Crystal  Case  Method  Remark  Result
(0001)-oriented wurtzite-phase ZnO, surface-hydroxylated to 5.6 bridging OH groups/nm²  surface Zn atom (bonded to 4 O; 1.3 Å below the adsorbate-free surface's top heavy atom; one of 2 alike) beside the adsorbed product of the step O-H* + Ti(OiPr)4 → O-Ti(OiPr)3* + iPrOH, coverage 0.92 per nm²  r2SCAN ΔSCF on r2SCAN+rVV10 geometries  its lab check passed, but had no case like this; the slab has an unscreened polarization field; the slab's own field lowers the top's lines by roughly 0.2 eV against the substrate's; the product may have lower forms  ΔEB(Zn 2p3/2) relative to the substrate line 0.57 eV; initial-state component of the Zn 2p3/2 binding energy shift with respect to the substrate line 0.41 eV
bare zinc-blende ZnS(110)  surface Zn atom (bonded to 3 S, and to Cl of the adsorbate; level with the adsorbate-free surface's top heavy atom) beside reacted SiCl4 (split into Cl3Si (on S and Zn) and Cl (on Zn)), coverage 0.82 per nm²  PBEsol ΔSCF on r2SCAN+rVV10 geometries  its lab check passed, but had no case like this; other products may be lower  ΔEB(Zn 2p3/2) relative to the substrate line 0.00 eV
amorphous SiO2 with 4.1 OH groups/nm²  Zn atom (bonded to 3 O of the surface) of the adsorbed product of the step O-H* + O-ZnMe* → (O)2Zn* + CH4 (earlier: ZnMe2 binds at O-H and loses Me as CH4), coverage 0.69 per nm²  r2SCAN ΔSCF on r2SCAN+rVV10 geometries  not checked against measurements; one small patch, and a learned potential made the glass; the surface is metastable, as it has a lower form; the product may have lower forms  core-level Zn 2p3/2 binding-energy shift (relative to Zn bonded to 2 C in gaseous ZnMe2) 0.21 eV; initial-state part of the Zn 2p3/2 shift (relative to Zn bonded to 2 C in gaseous ZnMe2) 0.43 eV; final-state (screening) part of the Zn 2p3/2 shift (relative to Zn bonded to 2 C in gaseous ZnMe2) -0.22 eV